According to r2SCAN+rVV10, a film of TiSi2 (111) (Fddd) on orthorhombic SrSn (001), coincidence cell 2 has a work of separation of 1.24 J m-2, a shortest film–substrate distance of 2.63 Å and a work function of TiSi2 minus that of SrSn of 1.14 eV.